Computed values

## Zn at the (112̄1)[11̄00] symmetric tilt grain boundary of hcp Ru, replacing ruthenium 1.9 Å from the grain-boundary plane, one solute atom for every 0.84 nm²
DFT (r2SCAN) results
remark: this method missed its lab check
segregation energy from a substitutional site in bulk Ru (negative if bound): -0.37 eV